First-principles data

gaseous NF2Cl⁺ (doublet, cation of: chlorodifluoroamine) was studied in ωB97X-D3(BJ), where its central atom–ligand distance d(N–F) equals 1.296 Å, its nitrogen–chlorine distance equals 1.627 Å, its chlorine–nitrogen–fluorine angle equals 119 degrees and its fluorine–nitrogen–fluorine angle equals 111 degrees.